| compound | space group | theory | result |
|---|---|---|---|
| Mn3TiSe6 | R3 | r2SCAN | manganese 3d occupation number per atom 5.3; occupied Mn 3d band center relative to the Fermi level -3.59 eV; titanium 3d occupation number per atom 2.6; occupied Ti 3d band center relative to the Fermi level -2.75 eV; selenium 4p occupation number per atom 4.7; occupied Se 4p band center relative to the Fermi level -3.14 eV |
| C₁₈H₁₈N₄O₁₀S₂ | P1̄ | r2SCAN+rVV10 | carbon 2p occupation number per atom 2.8; band center ε_2p − E_VBM of occupied C states -4.25 eV; hydrogen 1s occupation number per atom 0.6; band center ε_1s − E_VBM of occupied H states -5.87 eV; oxygen 2p occupation number per atom 4.7; band center ε_2p − E_VBM of occupied O states -2.80 eV |
| MnNiRhGa | F-43m | r2SCAN | manganese 3d occupation number per atom 5.6; occupied Mn 3d band center relative to the Fermi level -2.96 eV; nickel 3d occupation number per atom 8.8; occupied Ni 3d band center relative to the Fermi level -2.53 eV; rhodium 4d occupation number per atom 8.5; occupied Rh 4d band center relative to the Fermi level -3.13 eV |
| Sr2GaGeN | P21/m | r2SCAN | germanium 4p occupation number per atom 3.6; band center ε_4p − E_VBM of occupied Ge states -1.81 eV; nitrogen 2p occupation number per atom 4.6; band center ε_2p − E_VBM of occupied N states -2.53 eV |
| Ac3FeO6 | Cmc21 | r2SCAN+U | iron 3d occupation number per atom 5.7; band center ε_3d − E_VBM of occupied Fe states -4.82 eV; actinium 6d occupation number per atom 1.1; band center ε_6d − E_VBM of occupied Ac states -2.09 eV; actinium 5f occupation number per atom 0.4; band center ε_5f − E_VBM of occupied Ac states -1.54 eV |
| CoF₂ | Pbcn | r2SCAN+U | cobalt 3d occupation number per atom 7.1; band center ε_3d − E_VBM of occupied Co states -2.24 eV; fluorine 2p occupation number per atom 5.7; band center ε_2p − E_VBM of occupied F states -4.27 eV |
| Rh₂La₃Ge₄ | C2/m | r2SCAN | lanthanum 5d occupation number per atom 2.1; occupied La 5d band center relative to the Fermi level -2.44 eV; lanthanum 4f occupation number per atom 0.2; occupied La 4f band center relative to the Fermi level -1.69 eV; rhodium 4d occupation number per atom 8.3; occupied Rh 4d band center relative to the Fermi level -2.82 eV |
| Ba3Sn9Bi2 | Immm | r2SCAN | bismuth 6s occupation number per atom 1.9; occupied Bi 6s band center relative to the Fermi level -10.84 eV; bismuth 6p occupation number per atom 3.4; occupied Bi 6p band center relative to the Fermi level -2.43 eV |
| C13H15IO4 | P1 | r2SCAN+rVV10 | iodine 5p occupation number per atom 5.0; band center ε_5p − E_VBM of occupied I states -1.17 eV |
| Fe₂MgO₅ | Cmcm | r2SCAN+U | iron 3d occupation number per atom 5.6; band center ε_3d − E_VBM of occupied Fe states -5.79 eV; oxygen 2p occupation number per atom 5.0; band center ε_2p − E_VBM of occupied O states -3.15 eV |
| TaAg₂NaS₄ | I4̄2m | r2SCAN+rVV10 | silver 4d occupation number per atom 9.8; band center ε_4d − E_VBM of occupied Ag states -3.12 eV; tantalum 5d occupation number per atom 3.6; sulfur 3p occupation number per atom 4.8; band center ε_3p − E_VBM of occupied S states -2.78 eV |
| La6Cu5Al | Cmmm | r2SCAN | lanthanum 5d occupation number per atom 2.4; occupied La 5d band center relative to the Fermi level -1.88 eV; lanthanum 4f occupation number per atom 0.2; occupied La 4f band center relative to the Fermi level -1.38 eV; copper 3d occupation number per atom 9.7; occupied Cu 3d band center relative to the Fermi level -3.03 eV |